formula; system; functional; remark; result
In-Ga-O in the amorphous phase (In:Ga at. ratio 1:1); "O atom (bonded to 1 In and 2 Ga; 2.87 Å from the defect) at an O vacancy with one H 2.1 Å away (charge -1; as H on metal; the missing O was bonded to 2 In and 1 Ga; the metals nearest to the vacant site are Ga at 1.6 Å, In at 2.0 Å, In at 2.2 Å, In at 3.7 Å and Ga at 3.7 Å)"; LAK on r²SCAN geometries; "such values missed their lab check; a learned potential made the glass; it may ionize in a larger cell; metals trap two of the electrons, and in HSE06 such forms are almost never as stable as charge +1"; C_Q(¹⁷O) 5.18 MHz
amorphous phase of In-Ga-Zn-O with 1:2:1 cation stoichiometry; "O atom (bonded to 1 In and 3 Ga; 2.64 Å from the defect) at interstitial H (charge +1; as a hydroxyl; nearest metals Ga at 2.3 Å, In at 2.6 Å, Ga at 2.8 Å, Ga at 2.8 Å and Ga at 2.9 Å)"; DFT-r2SCAN; "such values missed their lab check; a learned potential made the glass"; "C_Q(¹⁷O) 2.04 MHz; electric field gradient asymmetry parameter 0.35"
amorphous phase of In-Ga-Zn-O with 4:1:1 cation stoichiometry; "O atom (bonded to 2 Ga and 1 Zn; to 2 Ga and 2 Zn without the defect; 2.63 Å from the defect) at an O vacancy (charge +2; the missing O was bonded to 2 In and 1 Ga; nearest metals In at 2.0 Å, Ga at 2.1 Å, In at 2.7 Å, Zn at 3.1 Å and Ga at 3.1 Å)"; DFT-r2SCAN; "such values missed their lab check; a learned potential made the glass"; "C_Q(¹⁷O) -5.04 MHz; electric field gradient asymmetry parameter 0.59"
In-Ga-O in the amorphous phase (In:Ga at. ratio 2:1); "O atom (bonded to 4 In; 3.05 Å from the defect) at interstitial H (charge -1; as a hydroxyl; nearest metals In at 2.6 Å, In at 2.6 Å, Ga at 2.8 Å, Ga at 2.9 Å and In at 2.9 Å)"; DFT-r2SCAN; "such values missed their lab check; a learned potential made the glass; it may ionize in a larger cell; metals trap two of the electrons, and in HSE06 such forms are almost never as stable as charge +1; includes a lasting rearrangement of the glass"; "C_Q(¹⁷O) 1.87 MHz; electric field gradient asymmetry parameter 0.43"